Computed values

* NiSbSe (P213), neutral Se-on-Ni antisite, 24-atom cell: GGA-PBEsol density of states within about 0.4 eV of the Fermi level 0.443 states/eV per atom
* cubic Ag (silver) (Fm-3m): PBE+D3(BJ) (remark: doubtful) density of states within about 0.4 eV of the Fermi level 0.264 states/eV per atom
* Sn3SiGe4 (P-43m): GGA-PBEsol density of states within about 0.4 eV of the Fermi level 0.077 states/eV per atom, energy of mixing from SiGe and SnGe in the F-43m structure 30.19 meV/atom
* fcc Ir (Fm-3m): GGA-PBEsol (remark: doubtful: the average over energy may be far from the value at the Fermi level itself, and can even change the other way) density of states within about 0.4 eV of the Fermi level 0.862 states/eV per atom
* rhombohedral FeRuBi2O6 (R3), neutral point defect Li_{i}, 30 atoms per supercell: GGA-PBE (remark: not the ground state) density of states within about 0.4 eV of the Fermi level 0.506 states/eV per atom, spin polarisation near the Fermi level -24.86 %, net spin moment of the cell 14.2 μB, largest spin moment on one atom 3.358 μB
* rhombohedral NiFe2CrTi4 (R3m): r²SCAN density of states within about 0.4 eV of the Fermi level 0.723 states/eV per atom
* hexagonal MoZrTe4 (P-6m2), point defect Br_{Te} (next to 3 Mo), 2.78% Br-doped: rev-vdW-DF2 density of states within about 0.4 eV of the Fermi level 0.439 states/eV per atom
* tetragonal CSi3 (P-4m2), neutral point defect Va_{Si} (next to 2 C), 32 atoms per supercell: GFN1-xTB (tight binding) density of states within about 0.4 eV of the Fermi level 0.252 states/eV per atom
* PdSb2 (Pa-3): GGA-PBEsol density of states within about 0.4 eV of the Fermi level 0.337 states/eV per atom
* cubic WK2Br6 (Fm-3m): GGA-PBEsol (remark: doubtful) density of states within about 0.4 eV of the Fermi level 0.732 states/eV per atom
* orthorhombic MoZrS4 (Pmma): PBE+D3(BJ) density of states within about 0.4 eV of the Fermi level 0.554 states/eV per atom
* Y2Al2GeSi (C2/m): rev-vdW-DF2 density of states within about 0.4 eV of the Fermi level 0.316 states/eV per atom
* tetragonal In4BaSi3 (P4/mmm): LDA (VWN) density of states within about 0.4 eV of the Fermi level 0.493 states/eV per atom
* trigonal Sn3Ge2Si (P3m1), point defect As_{Si}, 1 out of 4: GGA-PBEsol density of states within about 0.4 eV of the Fermi level 0.186 states/eV per atom
* rhombohedral Al4AgCo (R-3m), point defect Zn_{Co}, 1 out of 4: LDA density of states within about 0.4 eV of the Fermi level 0.449 states/eV per atom
* orthorhombic Sn2Cu3Au3 (Amm2): GGA-PBEsol density of states within about 0.4 eV of the Fermi level 0.275 states/eV per atom
* trigonal Cd2SnSe2Te (P3m1), point defect As_{Se} (next to 3 Cd and 3 Sn), 1 out of 8: GGA-PBEsol density of states within about 0.4 eV of the Fermi level 0.198 states/eV per atom
* monoclinic ordered Sn1.75Ge0.25SiC (Cm): LDA density of states within about 0.4 eV of the Fermi level 0.339 states/eV per atom
* hexagonal Ru2B3 (P63/mmc): GGA-PBE density of states within about 0.4 eV of the Fermi level 0.227 states/eV per atom
* tetragonal TiNbBa2O6 (P4/mmm), neutral point defect Va_{Ba}, 30 atoms per supercell: GGA-PBEsol density of states within about 0.4 eV of the Fermi level 0.113 states/eV per atom
* tetragonal Al4Cu2CoIr (P4mm), point defect Ge_{Al} (next to 4 Cu and 4 Ir), 25% Ge-doped: revPBE density of states within about 0.4 eV of the Fermi level 0.408 states/eV per atom, spin polarisation near the Fermi level 2.18 %, net spin moment of the cell 0.330 μB, largest spin moment on one atom 0.431 μB
* trigonal SnSi2Ge3 (P3m1): r²SCAN density of states within about 0.4 eV of the Fermi level 0.052 states/eV per atom
* HfTiCSi (Pm), In substituting for Si (6-fold site), 1 in 8: GGA-PBE density of states within about 0.4 eV of the Fermi level 0.429 states/eV per atom
* YNi5 (P6/mmm), Sr substituting for Y, 1 in 6: LDA density of states within about 0.4 eV of the Fermi level 1.324 states/eV per atom, spin polarisation near the Fermi level -7.98 %, largest spin moment on one atom 0.111 μB
* monoclinic W3NbSe8 (Pm): rev-vdW-DF2 density of states within about 0.4 eV of the Fermi level 0.364 states/eV per atom
* BaHfCCl (R3m), Sr substituting for Ba, 14.3% Sr: GGA-PBE density of states within about 0.4 eV of the Fermi level 0.362 states/eV per atom
* tetragonal CdAl2 (I4/mmm), neutral point defect Va_{Cd}, 27 atoms per supercell: PBE+D4 density of states within about 0.4 eV of the Fermi level 0.434 states/eV per atom
* trigonal ordered Sn0.5Ge0.5 (P3m1), neutral point defect Va_{Sn} (site 2 of 4), 32 atoms per supercell: r²SCAN density of states within about 0.4 eV of the Fermi level 0.279 states/eV per atom
* monoclinic PtIrSi2 (P21/m), point defect Ga_{Si} (6-fold site), 25% Ga-doped: GGA-PBE density of states within about 0.4 eV of the Fermi level 0.250 states/eV per atom
* half-Heusler FeTiSb: WC density of states within about 0.4 eV of the Fermi level 0.950 states/eV per atom, spin polarisation near the Fermi level -58.09 %, largest spin moment on one atom 1.198 μB
* trigonal AgCo2 (P-3m1), point defect Au_{Co}, 25% Au-doped: LDA density of states within about 0.4 eV of the Fermi level 1.030 states/eV per atom, spin polarisation near the Fermi level -67.93 %, net spin moment of the cell 5.057 μB, largest spin moment on one atom 1.744 μB
* cubic Si4GeC3 (P-43m), neutral point defect Va_{Ge}, 32 atoms per supercell: SCAN (remark: doubtful) density of states within about 0.4 eV of the Fermi level 0.154 states/eV per atom